We ran r2SCAN meta-GGA on NiCuBi2 in P-3m1 and found that its formation energy is 0.06 eV per atom. When Cd2P2Se6 in R-3 is calculated with r²SCAN+rVV10, the formation energy is -0.41 eV per atom. We ran r2SCAN meta-GGA on zinc-blende beryllium monoxide and found that its formation energy is -2.96 eV per atom. Experimentally, BeO (bromellite, P63mc) has a formation enthalpy of -609.4 kJ/mol (298.15 K). When Cu4 S7 Si2 Zn1 in Cc, #9 is calculated with HSE06 hybrid DFT, the formation energy is -0.63 eV per atom. When LaPdSe in P4/nmm is calculated with r2SCAN meta-GGA, the formation energy is -1.48 eV per atom. When Ac3 La1 O9 in P-1, #2 is calculated with HSE06 hybrid DFT, the formation energy is -2.65 eV per atom. When B4 Ti1 in R-3m, #166 is calculated with r2SCAN meta-GGA, the formation energy is -0.26 eV per atom. We ran r²SCAN+rVV10 on In2AlAs3 in Cmc21 and found that its formation energy is -0.44 eV per atom. We ran HSE06 hybrid DFT on Ce1 Ge7 O16 in C2, #5 and found that its formation energy is -1.85 eV per atom. When C4 Nb1 Ta1 Ti2 in P6₃mc, #186 is calculated with r2SCAN meta-GGA, the formation energy is -0.78 eV per atom. When C4 Ga1 Ti8 in I4/m, #87 is calculated with r2SCAN meta-GGA, the formation energy is -0.76 eV per atom. When Cs1 Ir4 Nd1 Si4 in P4mm, #99 is calculated with r2SCAN meta-GGA, the formation energy is -0.72 eV per atom. We ran r2SCAN meta-GGA on indium orthovanadate in P-1, #2 and found that its formation energy is -2.23 eV per atom. We ran LAK on Al3 Ba20 Ca20 Mg18 P39 in Cm, #8 and found that its formation energy is -1.17 eV per atom. When PbSm2ZrO7 in Pmm2 is calculated with r2SCAN meta-GGA, the formation energy is -3.01 eV per atom. We ran HSEsol on Al16 Cr1 Pb7 S16 Se16 in P2, #3 and found that its formation energy is -0.98 eV per atom. When BiAl3Te6 in P-31m is calculated with r²SCAN+rVV10, the formation energy is -0.41 eV per atom. When Al5 Hf1 Mg1 Nb2 Sc1 in R-3m, #166 is calculated with DFT (PBEsol), the formation energy is -0.33 eV per atom. We ran r2SCAN meta-GGA on In1 Na1 Se2 in R-3m, #166 and found that its formation energy is -1.01 eV per atom. When Ba1 F2 H1 La1 O1 in P4/nmm, #129 is calculated with r²SCAN+rVV10, the formation energy is -3.30 eV per atom. When Hf1 N3 Ti2 in Cmmm, #65 is calculated with r2SCAN meta-GGA, the formation energy is -1.90 eV per atom. When sodium tetratitanate in C2/m, #12 is calculated with r2SCAN meta-GGA, the formation energy is -3.08 eV per atom. We ran r2SCAN meta-GGA on Mo1 N1 Ta1 in P4/nmm, #129 and found that its formation energy is -0.89 eV per atom. When Al4 B32 Ba1 Ge2 Ti1 W29 in Cm, #8 is calculated with r2SCAN meta-GGA, the formation energy is -0.39 eV per atom. We ran r2SCAN meta-GGA on Al6 Mo1 Nb1 in Cmmm, #65 and found that its formation energy is -0.39 eV per atom. When Hg3 Li2 Mg3 S9 Si1 in Cm, #8 is calculated with r2SCAN meta-GGA, the formation energy is -1.00 eV per atom. We ran r²SCAN+rVV10 on arsenopyrite-type RuSbS and found that its formation energy is -0.55 eV per atom. When Cs3 P7 in P4₁, #76 is calculated with r2SCAN meta-GGA, the formation energy is -0.56 eV per atom. We ran r2SCAN meta-GGA on Al2 Be1 Mg1 N6 Si2 in Cm, #8 and found that its formation energy is -1.43 eV per atom. We ran r²SCAN+rVV10 on Cd2(NH3)F4 in R-3m and found that its formation energy is -1.62 eV per atom. We ran rev-vdW-DF2 on Nb3 Sb1 Se2 Te3 in Cm, #8 and found that its formation energy is -0.51 eV per atom. When Lu6Y6Ni2CuGa3Ge6 in P21/m is calculated with DFT (PBEsol), the formation energy is -0.72 eV per atom.